DFT results

reaction Ru(cod)(CO)3* + O* → Ru(CO)3* + cyclo[CH(O)CH2CH2CHCHCH2CH2CH]* on Ru(0001), cod: 1,5-cyclooctadiene by harmonic transition-state theory on optB88-vdW//rev-vdW-DF2 (remark: the same calculation in rev-vdW-DF2 missed its lab check on barriers; a ligand is bound by another atom than usual; the barrier may be too low, as DFT didn't follow the whole path; a much lower path may exist; only an estimate, as no saddle converged) → log10 of the forward rate constant in s⁻¹ at 200 °C, per site at unit coverages -25.1, log10 of the forward rate constant in s⁻¹ at 300 °C, per site at unit coverages -18.3, log10 of the forward rate constant in s⁻¹ at 400 °C, per site at unit coverages -13.5
the reaction Ta(N(CH3)2)3(NH2)* → Ta(N(CH3)2)3* + NH2* on N-terminated ε-TaN(10-11) by harmonic transition-state theory on r²SCAN+rVV10//rev-vdW-DF2 (remark: the same calculation in rev-vdW-DF2 missed its lab check on barriers; a much lower path may exist) → log10 of the forward rate constant in s⁻¹ at 200 °C 0.6, log10 of the forward rate constant in s⁻¹ at 300 °C 3.1, log10 of the forward rate constant in s⁻¹ at 400 °C 5.0, log10 k_b (s⁻¹ per site, unit coverages) at 300 °C -3.1
surface reaction Rh(C2H4)(PF3)2_ads → Rh(PF3)2_ads + C2H4_ads at the Al/Rh-terminated (110) surface of RhAl by harmonic transition-state theory on rev-vdW-DF2 (remark: this method missed its lab check on barriers; no saddle was found on the path) → log10 of the forward rate constant in s⁻¹ at 200 °C 12.7, log10 of the forward rate constant in s⁻¹ at 300 °C 13.1, log10 of the forward rate constant in s⁻¹ at 400 °C 13.1, log10 k_b (s⁻¹ per site, unit coverages) at 300 °C 7.7
*Co(CO)3 → *Co(CO)2 + *CO on the Si-terminated (111) facet of CoSi2 by harmonic transition-state theory on r²SCAN+rVV10//rev-vdW-DF2 (remark: the same calculation in rev-vdW-DF2 missed its lab check on barriers; no saddle, as the path falls straight to the products) → log10 of the forward rate constant in s⁻¹ at 200 °C 11.9, log10 of the forward rate constant in s⁻¹ at 300 °C 11.9, log10 of the forward rate constant in s⁻¹ at 400 °C 11.9, log10 k_b (s⁻¹ per site, unit coverages) at 300 °C 0.2
bond-breaking step that turns adsorbed CH2NH2 into adsorbed CH2NH plus hydrogen adatom on Hf/N-terminated HfN(100) by harmonic transition-state theory on optB88-vdW//rev-vdW-DF2 (remark: the same calculation in rev-vdW-DF2 missed its lab check on barriers; the program warned about an electronic state; the barrier may be too low, as DFT didn't follow the whole path) → log10 of the forward rate constant in s⁻¹ at 200 °C 1.1, log10 of the forward rate constant in s⁻¹ at 300 °C 3.1, log10 of the forward rate constant in s⁻¹ at 400 °C 4.5, log10 k_b (s⁻¹ per site, unit coverages) at 300 °C -1.0
surface reaction NH3(ads) + O(ads) → NH2(ads) + OH(ads) on Mo(111) by harmonic transition-state theory on r²SCAN+rVV10//rev-vdW-DF2 (remark: the same calculation in rev-vdW-DF2 missed its lab check on barriers) → log10 of the forward rate constant in s⁻¹ at 200 °C, per site at unit coverages 10.2, log10 of the forward rate constant in s⁻¹ at 300 °C, per site at unit coverages 10.5, log10 of the forward rate constant in s⁻¹ at 400 °C, per site at unit coverages 10.7, log10 k_b (s⁻¹ per site, unit coverages) at 300 °C 9.3
bond-breaking step that turns adsorbed CH2N into adsorbed HCN plus hydrogen adatom on Al/Co-terminated CoAl(110) by harmonic transition-state theory on rev-vdW-DF2 (remark: this method missed its lab check on barriers) → log10 of the forward rate constant in s⁻¹ at 200 °C 5.2, log10 of the forward rate constant in s⁻¹ at 300 °C 6.6, log10 of the forward rate constant in s⁻¹ at 400 °C 7.7, log10 k_b (s⁻¹ per site, unit coverages) at 300 °C 2.0
elementary step C2H6_ad → 2 CH3_ad on Al-terminated Al3Ta(110) by harmonic transition-state theory on RPBE//rev-vdW-DF2 → log10 of the forward rate constant in s⁻¹ at 200 °C -17.2, log10 of the forward rate constant in s⁻¹ at 300 °C -12.2, log10 of the forward rate constant in s⁻¹ at 400 °C -8.6, log10 k_b (s⁻¹ per site, unit coverages) at 300 °C -11.2, log10 of the reactive sticking coefficient at 300 °C -26.9